First-principles data

* rock-salt SrO: PET-OMat-S (machine-learned potential) mean lattice thermal conductivity at 300 K 9.520 W/(m K), mean lattice thermal conductivity at 300 K with a single isotope of each element 9.546 W/(m K) [experimental value: thermal conductivity 11 W/(m K) (rocksalt, 270 K)]
* Cu2AgNi (P2/m, #10): r2SCAN resistivity at 300 K 3.7 μΩ cm